Calculated properties

At the MS1 level, the (100) surface plane of zirconium monosulfide (ZrS) (P4/nmm) (5.4 Å thin film) (remark: doubtful: the cell's symmetry or starting geometry may have kept it from a lower structure) shows a workfunction of 3.42 eV.
At the LDA level, Pt5S5Se3Te2 (P3m1) shows a DOS within ~0.4 eV of E_F of 0.291 states/eV per atom.
At the r²SCAN level, a La dopant on an Y site in YZn2Ga2 (I4/mmm) (dopant: La, 20%) (remark: doubtful: differences from other cells or methods may come from unequal k-meshes, smearings or other settings) shows a DOS within ~0.4 eV of E_F of 0.259 states/eV per atom.
According to r²SCAN, Mg2Sc6CO (Fm-3m) has a unit cell dimension a of 9.098 angstrom.
According to r²SCAN, V11Ir (001) (Immm) (12.5 Å thin film) has a DOS within ~0.2 eV of E_F of 1.154 states/eV per atom.
At the LDA level, HfZr3S8 (R-3m) shows a mean atomic volume of 21.6 Å3/atom.
According to GGA-PBEsol, VGa2Al8 (P-1) has a Debye temperature Θ_D from the average sound velocity of 444.4 K.
According to r2SCAN-L, a neutral Li-site vacancy in LiIr2AgO6 (R3) (40-atom supercell, elemental reference states) (remark: doubtful: it includes the strain energy of another functional's geometry) has a defect formation energy of 3.80 eV.
At the EAM (force field) level, FeMoCo16 (C2/m) shows a Hill-averaged shear modulus G_H of 49.10 GPa, a Young's modulus E in the Hill approximation of 134.1 GPa, a Γ-point frequency of the computational cell's topmost phonon branch of 306.5 cm⁻¹, a mixing enthalpy with respect to I4/mmm FeCo8 and I4/mmm MoCo8 of 1.143 meV per atom, a Poisson's ratio ν_H in the Hill approximation of 0.366 and a longitudinal wave speed c_L in a polycrystal of 5.123 km/s.
According to HSE, Rh7Ni2 (10-10) (P-31m) (7.9 Å thin film) (remark: doubtful: it includes the strain energy of another functional's geometry) has a surface energy γ of 2.08 J/m2.
According to r2SCAN+rVV10, TiCoAl2 (11-20) (R-3m) (4.1 Å thin film) has a DOS within ~0.2 eV of E_F of 0.757 states/eV per atom, a DOS spin polarization near E_F of -13.53 % and a largest on-site spin moment of 1.725 μ_B.
According to MACE-MPA-0 (machine-learned potential), Ru3CoNi2 (Cm) has a mean atomic volume of 12.5 Å3/atom.